Simulation summary

Ti2WSi2Ge4 [C2], +2.4% uniaxial strain along [010]; MACE-MPA-0 (machine-learned potential); strain energy per atom 5.868 meV per atom; uniaxial stress (tension positive) 4.943 GPa
AlGaO3 [Cm, #8], -1% isotropic strain within the (100) plane; PBE; strain energy per atom 1.824 meV per atom; ⟨σ∥⟩ (tension positive) -2.668 GPa
NaLiSb2Se4 [Pmm2], +2% uniaxial strain along [001], other dimensions held; PET-OMAD-S (machine-learned potential); strain energy per atom 1.292 meV per atom; uniaxial stress (tension positive) 0.732 GPa
In8P5As3 [Pm], +1.6% uniaxial strain along [100]; GFN1-xTB (tight binding); strain energy per atom 1.883 meV per atom; uniaxial stress (tension positive) 1.425 GPa
GeSi3 [Pm], -4.5% biaxial strain in the (001) plane, other dimensions held; MACE-MPA-0 (machine-learned potential); strain energy per atom 61.98 meV per atom; ⟨σ∥⟩ (tension positive) -11.64 GPa
Bi4AsO4I [C2/m, #12], [001] axis strained uniaxially by +0.75%; r2SCAN; strain energy per atom 0.280 meV per atom; uniaxial stress (tension positive) 0.582 GPa
NbTaLi2O6 [R-3, #148], -2.4% isotropic strain within the (0001) plane; PBEsol; strain energy per atom 10.37 meV per atom; ⟨σ∥⟩ (tension positive) -6.286 GPa
Al3PAs2 [Imm2], +2% uniaxial strain along [100], other dimensions held; revPBE; strain energy per atom 3.635 meV per atom; uniaxial stress (tension positive) 2.536 GPa
spinel Rh2MgO4, +2% biaxial strain in (111), no Poisson relaxation; MACE-MPA-0 (machine-learned potential); strain energy per atom 9.314 meV per atom; ⟨σ∥⟩ (tension positive) 6.145 GPa
ordered Mg0.5Zn0.5F2 [Cmmm, #65], [010] axis strained uniaxially by -1.6%; PET-MAD-S 1.6 (machine-learned potential); strain energy per atom 1.696 meV per atom; uniaxial stress (tension positive) -3.054 GPa
ordered Sn0.5Si0.5O2 [F222, #22], -3% biaxial strain in (001), no Poisson relaxation; PBE+D3(BJ); strain energy per atom 12.54 meV per atom; ⟨σ∥⟩ (tension positive) -4.007 GPa
ordered In1.5Ga0.5S3 [R3, #146], +3% biaxial strain in (0001), no Poisson relaxation; PBEsol; strain energy per atom 21.46 meV per atom; ⟨σ∥⟩ (tension positive) 5.390 GPa
TiZr2GeO8 [Cm, #8], +3% biaxial strain in (100), no Poisson relaxation; PBEsol; strain energy per atom 21.58 meV per atom; ⟨σ∥⟩ (tension positive) 8.297 GPa
SiGe3O8 [Immm], -3% biaxial strain in the (001) plane; rigid-ion Morse (force field); strain energy per atom 37.19 meV per atom; ⟨σ∥⟩ (tension positive) -22.94 GPa
TaSi5C5Sn [P3], -1.5% uniaxial strain along [11-20]; PET-OMat-S (machine-learned potential); strain energy per atom 1.983 meV per atom; uniaxial stress (tension positive) -3.410 GPa
ordered Si0.5Sn0.5 [P3m1, #156], +1.5% isotropic strain within the (0001) plane; GFN1-xTB (tight binding); strain energy per atom 2.619 meV per atom; ⟨σ∥⟩ (tension positive) 1.121 GPa
CdPb3S4 [Pmmm, #47], +2% isotropic strain within the (001) plane; revPBE; strain energy per atom 5.700 meV per atom; ⟨σ∥⟩ (tension positive) 1.767 GPa
HfSnO4 [Cmmm], +3% uniaxial strain along [100]; rev-vdW-DF2; strain energy per atom 10.46 meV per atom; uniaxial stress (tension positive) 8.655 GPa
WTiCP [R3m, #160], +3.6% biaxial strain in (10-10), no Poisson relaxation; PET-MAD-S 1.6 (machine-learned potential); strain energy per atom 46.39 meV per atom; ⟨σ∥⟩ (tension positive) 14.80 GPa
ordered SnS1.5Se0.5, nanosheet, biaxially strained in plane by +3%; PBEsol; strain energy per atom 17.81 meV per atom; average in-plane stress σ2D (+ tensile, − compressive) 2.304 N/m
Hf4CN3 [Pmmm, #47], [001] axis strained uniaxially by -2.4%; SevenNet-l3i5 (machine-learned potential); strain energy per atom 6.888 meV per atom; uniaxial stress (tension positive) -7.753 GPa
Al2GaInO6 [Cm, #8], +1.5% biaxial strain in (010), no Poisson relaxation; MACE-MPA-0 (machine-learned potential); strain energy per atom 5.558 meV per atom; ⟨σ∥⟩ (tension positive) 5.120 GPa
tungsten trioxide (WO3) [P1, #1], -1.5% isotropic strain within the (001) plane; PBE; strain energy per atom 2.774 meV per atom; ⟨σ∥⟩ (tension positive) -1.749 GPa
hcp Cu [P63/mmc], +2% biaxial strain in the (0001) plane; EAM (force field); strain energy per atom 7.246 meV per atom; ⟨σ∥⟩ (tension positive) 4.768 GPa